Compound & Symmetry & Method & Remark & Mixing enthalpy with respect to P$\bar{3}$m1 Cs$_{2}$PbF$_{6}$ and P$\bar{3}$m1 K$_{2}$PbF$_{6}$ [meV per atom] \\
\hline
PbKCsF$_{6}$ & P3m1 & r2SCAN & doubtful: the cell and its end members may not have kept one structure & 17.03 \\